DFT results

DFT (r2SCAN) run on substitutional Fe at the In site with added H near the interface between amorphous Al2O3 and bixbyite In2O3(001), at a depth of 3.7 Å from interface 1 in bixbyite In2O3 (remark: one site in one model; shallow levels aren't counted) finished: charge state stable throughout the bixbyite In2O3 bandgap = 1 e